- filled skutterudite BaRu₄Sb₁₂, substitutional Fe on the Ru site, 1-in-8 replacement: PBEsol DOS near E_F (about ±0.4 eV) 0.604 states/eV per atom, spin polarization near the Fermi level -11.80 %, cell spin magnetic moment 1.089 Bohr magnetons, highest spin moment of any atom 0.974 Bohr magnetons
- (112̄0) Pb₃CdTe₄ surface (R3̄m, no. 166), film thickness 9.0 Å: r2SCAN γ_surf 0.2 J/m^2
- Hf3C2Si (P63/mmc): r2SCAN DOS near E_F (about ±0.4 eV) 0.259 states/eV per atom
- (0 0 1) CoCr₂Se₄ surface (C2/m, no. 12), film thickness 10.9 Å: HSE06 (remark: doubtful) electron work function 5.3 eV
- CsUZrTe₅ (Pmma, no. 51), neutral Zr-site vacancy, 32 atoms/cell: PBEsol average nearest-neighbor outward relaxation at the defect site -0.112 angstrom, largest displacement of a host atom 0.238 angstrom
- MnFe2Pt2Ni (P4/mmm), (110) surface, 7.6 Å film: r2SCAN (remark: not the ground state) electron work function 4.7 eV
- ordered In₀.₈Ga₀.₂As₀.₈Sb₀.₂ (Imm2, no. 44): PBEsol lowest optical-branch frequency at the BZ center (negative for an imaginary mode) 33.10 cm^-1
- Ti₂Ru₄Ni₂Al₃Si (I4mm, no. 107): PET-OMat-S (machine-learned potential) B_0 191 GPa
- BaSO4 (Pnma), (001) surface, 7.1 Å film: r2SCAN+D3(BJ) calculated energy band gap 6.1 eV
- Nb5Ru6Pt (Immm): PBEsol V/N 15 A^3/atom
- (101̄0) MgLaPd₂Ge₂ surface (P3̄m1, no. 164), film thickness 11.2 Å: SevenNet-l3i5 (machine-learned potential) γ_surf 1.1 J/m^2
- Hf₂VSnS₈ (P2/m, no. 10), two-dimensional crystal, 2 ML: HSE06+D3(BJ) calculated energy band gap 0.9 eV
- TiAu₂ (I4/mmm, no. 139), substitutional Mg on the Ti site, 20% Mg doping: PBEsol DOS near E_F (about ±0.4 eV) 0.502 states/eV per atom, cell spin magnetic moment 0.000 Bohr magnetons, highest spin moment of any atom 0.000 Bohr magnetons
- (101̄1) magnesium hafnate surface (R3̄, no. 148), film thickness 8.7 Å: r2SCAN EA 2.4 eV
- (112̄0) PtAgBi₂ surface (P3̄m1, no. 164), film thickness 8.9 Å: r2SCAN+SOC DOS near E_F (about ±0.2 eV) 0.515 states/eV per atom
- MgHgS2 (R-3m), neutral Mg-on-Hg antisite, 28-atom cell, from the pure elements: r2SCAN+rVV10 (remark: doubtful: it includes the strain energy of another functional's geometry) formation energy E_f -1.1 eV
- SrZnF4 (I41/a): HSE06 calculated energy band gap 7.4 eV
- UAsSb (P4/nmm, no. 129): r2SCAN DOS near E_F (about ±0.4 eV) 0.890 states/eV per atom, highest spin moment of any atom 1.993 Bohr magnetons
- (1 1 0) RhSbO₄ surface (I4₁md, no. 109), film thickness 11.6 Å: HSE06 ionization energy 7.5 eV
- Ag₂CuVTe₄ (P4̄2m, no. 111): HSE06 median photon energy hν for optical transitions 4.000 eV
- AuSnBi (P3m1, no. 156): PBEsol (remark: without LO-TO splitting) highest phonon wavenumber at q = 0 (without LO–TO splitting) 132 cm^-1
- (1 0 0) ordered LaSe₀.₈S₀.₂ surface (I4/mmm, no. 139), film thickness 8.5 Å: HISS (remark: doubtful) DOS near E_F (about ±0.2 eV) 0.504 states/eV per atom
- Sr₂CaLaTe₄ (P2/m, no. 10): r2SCAN θ_D from the mean sound velocity 221.7 K
- YAg2Al2 (P4/nmm), (110) surface, 6.4 Å film: r2SCAN (remark: doubtful) DOS near E_F (about ±0.2 eV) 0.634 states/eV per atom